Computed values

r2SCAN+rVV10+SOC gives Na_W in free-standing monolayer 2H-WSe2 (remark: such values missed their lab check) a (2−/−) charge transition level above the VBM of 1.57 eV, a (2−/−) charge transition level below the CBM of -0.16 eV and an ε(-1/-2) vs. vacuum of -3.51 eV. hybrid DFT (HSE06) gives the N_F defect in fluorite CaF2 (remark: the host's gap may be too narrow) a (+/2+) charge transition level above the VBM of 2.40 eV, a (+/2+) charge transition level below the CBM of 7.04 eV, a (0/+) charge transition level above the VBM of 3.45 eV, a (0/+) charge transition level below the CBM of 5.99 eV, a (−/0) charge transition level above the VBM of 5.73 eV and a (−/0) charge transition level below the CBM of 3.71 eV. DD-RSH-CAM predicts that interstitial Mo in FeSi-type RuSi in P213 (remark: an unsure finite-size correction; a lower state may be missing; spin-orbit coupling matters here, and is left out; less sure for a partly filled d or f shell; a level near a band edge may be too shallow; a charge may not be stable; this method missed its lab check) has a (2+/3+) charge transition level above the VBM of 0.00 eV and a (2+/3+) charge transition level below the CBM of 0.46 eV. r2SCAN with HSE06 band edges predicts that the Mo_i defect in ScAl7N8 in Cm (ordered phase of the alloy) (remark: a lower state may be missing; less sure for a partly filled d or f shell; an unsure finite-size correction; a charge may not be stable; the host's gap may be too narrow) has a (4+/5+) charge transition level above the VBM of 0.92 eV, a (4+/5+) charge transition level below the CBM of 4.42 eV, a (3+/4+) charge transition level above the VBM of 0.97 eV and a (3+/4+) charge transition level below the CBM of 4.37 eV. DD-r2SCAN predicts that the V_Zr defect in monoclinic ZrO2 in P2_1/c (spin state with total moment 0 μB for defect charge 0 and 1 μB for defect charge -1) has a (−/0) charge transition level above the VBM of 2.19 eV and a (−/0) charge transition level below the CBM of 3.82 eV. hybrid DFT (HSE06) predicts that the Mg_i defect in 3R-MoS2 (remark: a lower state may be missing; a less sure level; may be too deep; a charge may not be stable; this method missed its lab check) has a (+/2+) charge transition level above the VBM of 1.00 eV, a (+/2+) charge transition level below the CBM of 0.34 eV, a (0/+) charge transition level above the VBM of 1.19 eV and a (0/+) charge transition level below the CBM of 0.15 eV. dielectric-dependent range-separated hybrid r2SCAN gives C on S's site in free-standing monolayer GaS (remark: the defect holds the carrier little better than the perfect sheet does; such values missed their lab check) a (+/2+) charge transition level above the VBM of 0.21 eV, a (+/2+) charge transition level below the CBM of 4.08 eV, an ε(+2/+1) vs. vacuum of -7.13 eV, a (2−/−) charge transition level above the VBM of 4.35 eV, a (2−/−) charge transition level below the CBM of -0.06 eV and an ε(-1/-2) vs. vacuum of -2.99 eV. r2SCAN with HSE06 band edges + a polaron self-interaction correction gives the Zr_Ta defect in B-Ta2O5 in C2/c (remark: less sure for a partly filled d or f shell; a charge may not be stable; the host's gap is unsure; this method missed its lab check) a (0/+) charge transition level above the VBM of 0.80 eV, a (0/+) charge transition level below the CBM of 3.94 eV, a (−/0) charge transition level above the VBM of 0.82 eV and a (−/0) charge transition level below the CBM of 3.92 eV.